Computed values

1. WSeTe (P-1, no. 2), P-1 ordered phase: rev-vdW-DF2 formation energy -0.25 eV/atom